Computed values

GaInZnO4 (R3m, no. 160), Ag on the In site (Ag_{In}) by DD-RSH-CAM (remark: less sure for a partly filled d or f shell; the host's gap may be too wide) -> transition level above valence band (0/-1) 2.63 eV, transition level below conduction band (0/-1) 1.84 eV, transition level above valence band (-1/-2) 3.58 eV, transition level below conduction band (-1/-2) 0.88 eV
vacancy on an inner site of S in free-standing monolayer TiS3 by r²SCAN+rVV10+SOC (remark: such values missed their lab check) -> transition level above valence band (+2/+1) -0.47 eV, transition level below conduction band (+2/+1) 0.99 eV, transition level relative to the vacuum level (+2/+1) -6.06 eV
4H-SiC (P63mc, no. 186), Bi on the C site (Bi_{C}), substitutional site 2b, coordination number 4 with Si ligands, mean bond length at the site 1.88 Å by G0W0 from r²SCAN + r²SCAN relaxation energies (remark: spin-orbit coupling matters here, and is left out; the host's gap may be too narrow; not converged with the cell's size; not checked against measurements) -> transition level above valence band (+2/+1) 0.12 eV
c-In2O3, O vacancy adjacent to interstitial H (V_{O}–H_{i}), spin-polarized, total moment 1 μB at charge state +2 and 0 μB at charge state +1, not the lowest-energy structure but a metastable one at charge state +2 by hybrid DFT (HSE06) (remark: one charge is never the lowest (negative U); the pair isn't bound at some charges) -> transition level above valence band (+2/+1) 1.65 eV, transition level below conduction band (+2/+1) 0.95 eV
Ru atom inserted into amorphous AlN, mean of per-cell minimum-energy sites by HSE06 on r²SCAN geometries (remark: not checked against measurements; a learned potential made the glass) -> transition level above valence band (+2/+1) 1.14 eV, transition level above valence band (+1/0) 1.61 eV, transition level above valence band (0/-1) 2.41 eV
c-BN, C on the N site adjacent to the N vacancy (C_{N}–V_{N}), lowest formation energy configuration for each q by hybrid DFT (HSE06) (remark: not checked against measurements) -> transition level above valence band (+2/+1) 1.18 eV, pressure coefficient of the transition level's height above the valence band (+2/+1) -15 meV/GPa, pressure coefficient of the transition level's depth below the conduction band (+2/+1) 19 meV/GPa
monoclinic HfO2 (P21/c), Mo on Hf's site, in its lowest form at each charge by DD-r²SCAN (remark: not checked against measurements) -> transition level above valence band (0/-1) 4.33 eV, pressure coefficient of the transition level's height above the valence band (0/-1) 42 meV/GPa, pressure coefficient of the transition level's depth below the conduction band (0/-1) -34 meV/GPa
wurtzite AlN (P63mc), interstitial Fe by DD-RSH-CAM (remark: a lower state may be missing; less sure for a partly filled d or f shell; this method missed its lab check) -> transition level above valence band (+3/+2) 1.05 eV, transition level below conduction band (+3/+2) 5.35 eV, transition level above valence band (+2/+1) 3.16 eV, transition level below conduction band (+2/+1) 3.24 eV, transition level above valence band (+1/0) 5.48 eV, transition level below conduction band (+1/0) 0.91 eV
α-quartz SiO2 (P3221), interstitial F, in its lowest form at each charge by DFT (r2SCAN) (remark: not checked against measurements) -> transition level above valence band (0/-1) 1.31 eV, pressure coefficient of the transition level's height above the valence band (0/-1) 1 meV/GPa, pressure coefficient of the transition level's depth below the conduction band (0/-1) 93 meV/GPa
an adatom of Sb on free-standing monolayer 1T-HfSe2 by r²SCAN+rVV10 (remark: such values missed their lab check) -> transition level above valence band (+2/+1) 0.01 eV, transition level below conduction band (+2/+1) 0.94 eV, transition level relative to the vacuum level (+2/+1) -5.88 eV, transition level above valence band (+1/0) 0.58 eV, transition level below conduction band (+1/0) 0.37 eV, transition level relative to the vacuum level (+1/0) -5.32 eV
theta-Al2O3, Si on the Al site adjacent to the O vacancy (Si_{Al}–V_{O}), lowest formation energy configuration for each q by hybrid DFT (HSE06) (remark: not checked against measurements) -> transition level above valence band (+1/0) 5.50 eV, pressure coefficient of the transition level's height above the valence band (+1/0) 3 meV/GPa, pressure coefficient of the transition level's depth below the conduction band (+1/0) 42 meV/GPa
Si on S's site in free-standing monolayer 2H-WS2 by hybrid DFT (HSE06) (remark: such values missed their lab check) -> transition level above valence band (-1/-2) 2.69 eV, transition level below conduction band (-1/-2) -0.33 eV, transition level relative to the vacuum level (-1/-2) -3.43 eV
Zr-substitutional Cr in freestanding ML 1T-ZrS2 by r²SCAN+rVV10+SOC (remark: a shallow level, mostly set by the cell's size; depends on the cell's size; one charge is never the lowest in HSE06 (negative U); such values missed their lab check) -> transition level above valence band (0/-1) 0.19 eV, transition level below conduction band (0/-1) 1.30 eV, transition level relative to the vacuum level (0/-1) -6.56 eV
GaN, Pd on the Ga site (Pd_{Ga}), μ_tot(q = -1) = 2 μB, μ_tot(q = -2) = 1 μB by DD-r²SCAN -> transition level above valence band (-1/-2) 3.26 eV, transition level below conduction band (-1/-2) 0.43 eV
AlSb, La on the Al site (La_{Al}) by G0W0 from r²SCAN + r²SCAN+rVV10 relaxation energies (remark: spin-orbit coupling matters here, and is left out; less sure for a partly filled d or f shell; a charge may not be stable; not converged with the cell's size; not checked against measurements) -> transition level above valence band (+1/0) -0.09 eV
beta-Si3N4, Pd on the Si site (Pd_{Si}), μ_tot(q = +1) = 1 μB, μ_tot(q = 0) = 2 μB by HISS (remark: the spin is unsure; this method missed its lab check) -> transition level above valence band (+1/0) 0.52 eV, transition level below conduction band (+1/0) 6.10 eV